| Crystal | Symmetry | Method | Computed band gap [eV] |
|---|---|---|---|
| HfZr₂N₄ | C2/m, monoclinic | HSE06 | 0.74 |